Computed values

Q: What does r2SCAN meta-GGA give for ZnTiCl6 (space group Fm-3m)?
A: The lowest Γ-point phonon frequency excluding acoustic modes (imaginary reported as negative) is -69.72 cm^-1.

Task: estimate the GGA-PBEsol result for Pt4Cu3Sn (space group I4/mmm, no. 139).
Answer: lowest Γ-point phonon frequency excluding acoustic modes (imaginary reported as negative) 79.92 cm^-1

Q: What does GGA-PBEsol give for YIn3AlN5 (space group R3m)?
A: The lowest Γ-point phonon frequency excluding acoustic modes (imaginary reported as negative) is 37.47 cm^-1.

Task: estimate the PET-OMat-S (machine-learned potential) result for CoNi6Sb (space group P4/mmm, no. 123).
Answer: lowest Γ-point phonon frequency excluding acoustic modes (imaginary reported as negative) 108.9 cm^-1

Q: What does SevenNet-0 (machine-learned potential) give for Nb2InO6 (space group C2/m, no. 12)?
A: The lowest Γ-point phonon frequency excluding acoustic modes (imaginary reported as negative) is 27.42 cm^-1.

Task: estimate the MACE-MPA-0 (machine-learned potential) result for AgLiCdSiS4 (space group I-4).
Answer: lowest Γ-point phonon frequency excluding acoustic modes (imaginary reported as negative) 45.37 cm^-1

Task: estimate the r²SCAN+D3(BJ) result for CO2 phase III.
Answer: lowest Γ-point phonon frequency excluding acoustic modes (imaginary reported as negative) 60.98 cm^-1

Q: What does r²SCAN+D3(BJ) give for Zn2In2S2Se3 (space group P-3m1, no. 164)?
A: The lowest Γ-point phonon frequency excluding acoustic modes (imaginary reported as negative) is -77.57 cm^-1.

In experiments on unstrained BaB2O4 (R3c), the refractive index is 1.67 (single crystal). In experiments on unstrained BaB2O4 (β, R3c), the size of the birefringence is 0.11 (single crystal, approximate).
Q: What does r2SCAN meta-GGA give for beta-BaB2O4 (+2% uniaxial deformation along [0001])?
A: The lowest Γ-point phonon frequency excluding acoustic modes (imaginary reported as negative) is 48.43 cm^-1, the direction-averaged optical dielectric constant is 2.665, the direction-averaged n(0) is 1.632 and the optical anisotropy Δn (ne − no) is -0.118.

Task: estimate the PET-OMAD-S (machine-learned potential) result for HfZr3Ti3Al (space group P3m1).
Answer: lowest Γ-point phonon frequency excluding acoustic modes (imaginary reported as negative) 52.00 cm^-1

Task: estimate the HSE06 hybrid DFT result for IrPtNiGa (space group P4/nmm, no. 129) (remark: doubtful: the result may have an error that comes from the set-up or the analysis).
Answer: lowest Γ-point phonon frequency excluding acoustic modes (imaginary reported as negative) -296.9 cm^-1

Task: estimate the r2SCAN meta-GGA result for Zr2V4TaMoGe4 (space group I4mm).
Answer: lowest Γ-point phonon frequency excluding acoustic modes (imaginary reported as negative) 97.48 cm^-1